Within rVV10, VMoN (P4/nmm) is found to have a volume per atom of 11 A^3/atom.
Within DFT-PBEsol, YIn2GaN4 (Pm) (remark: without LO-TO splitting) is found to have a top zone-centre optical mode of 632 cm^-1.
Within DFT-PBEsol, AgCuZn2 (I-4m2) is found to have a density of electronic states g(E) within roughly 0.2 eV on either side of the Fermi level of 0.231 states/eV per atom, a Fermi-surface average of vF of 12.16 10⁵ m/s, a G_VRH of 27.31 GPa, a VRH-averaged elastic modulus E of 76.29 GPa, a C11 of 141.9 GPa and a C12 of 138.8 GPa.
Within DFT-r2SCAN, Ba2Lu2O5 (P4/mmm) is found to have a volume per atom of 17 A^3/atom.
Within DFT-PBEsol, MoWAl (Cmcm) (remark: without LO-TO splitting) is found to have a top zone-centre optical mode of 353 cm^-1.
ordered MgHf0.5Ti0.5N2 (P2/m) was studied in LDA (VWN), where its orientationally averaged effective hole mass (harmonic average) equals 0.411 mₑ.
Fr2CsH3 (I4/mmm) was studied in LDA+SOC, where its lowest optical phonon frequency at Γ (imaginary shown as negative) equals 20.15 cm^-1.
Within DFT-PBEsol, Cu3Au-type VIr3 (-1.5% uniaxial strain along [001]) is found to have a lowest optical phonon frequency at Γ (imaginary shown as negative) of 121.2 cm^-1.
Within DSH+SOC, thortveitite-type scandium digermanate (C2/m) (-1.5% biaxial strain in the (100) plane) is found to have a theoretical Eg of 8.0 eV.
Within DFT-PBEsol, NiAs-type PtSn (P6_3/mmc) (remark: without LO-TO splitting) is found to have a top zone-centre optical mode of 191 cm^-1.
Within DFT-r2SCAN, Sr3Al2As4 (C2/c) is found to have a volume per atom of 27 A^3/atom.
CaWF6 (Fm-3m) was studied in DFT-PBEsol, where its volume per atom equals 18 A^3/atom.
In2AlN3 (P3m1) (-0.5% uniaxial strain along [0001]) was studied in DFT-PBEsol, where its volume per atom equals 14 A^3/atom.
Within DFT-PBEsol, V3AuCu (I4mm) (remark: doubtful) is found to have a ρλ product along [001] of 14.38 10⁻¹⁶ Ω m².
Ba2AgAuO4 (C2/m) was studied in SCAN+rVV10 (remark: doubtful: it includes the strain energy of another functional's geometry), where its formation energy from the elements equals -1.7 eV per atom.
Within DFT-r2SCAN, Cs2PdClBr3 (Amm2) is found to have a lowest optical phonon frequency at Γ (imaginary shown as negative) of 50.92 cm^-1, a mean clamped-ion dielectric constant of 2.711 and an isotropically averaged refractive index n(λ → ∞) of 1.647.
CaMgPH (P4/nmm) was studied in DFT-r2SCAN, where its formation energy from the elements equals -0.9 eV per atom.
Within SevenNet-l3i5 (machine-learned potential), InNbO4 (indium orthoniobate) (Pnc2) is found to have a formation energy from the elements of -2.1 eV per atom.
VNbP2 (P-3m1) was studied in DFT-PBEsol, where its lowest optical phonon frequency at Γ (imaginary shown as negative) equals 231.2 cm^-1, its e-ph resistivity at 300 K (I ∥ ab) equals 31.69 μΩ-cm, its phonon resistivity ρph parallel to c at T = 300 K equals 26.83 μΩ-cm, its electron-phonon mass enhancement parameter λ equals 0.285 and its electron mean free path at 300 K equals 5.892 nm.
ScAlCl6 (C2) was studied in rVV10, where its bulk elastic modulus equals 20 GPa.
TaC (tantalum(IV) carbide) (P-62m) was studied in DFT-r2SCAN, where its density of electronic states g(E) within roughly 0.2 eV on either side of the Fermi level equals 0.553 states/eV per atom.
Within rev-vdW-DF2, BiInS3 (R-3) (remark: doubtful: it includes the strain energy of another functional's geometry) is found to have a formation energy from the elements of -0.5 eV per atom.
Within DFT-PBEsol, Ca2Si (dicalcium silicide) (Fm-3m) (+3% uniaxial strain along [001]) is found to have a volume per atom of 30 A^3/atom.
Sr2HgO2Cl2 (C2/m) (+1% biaxial strain in the (001) plane) was studied in DFT-PBEsol, where its theoretical Eg^dir equals 3.758 eV.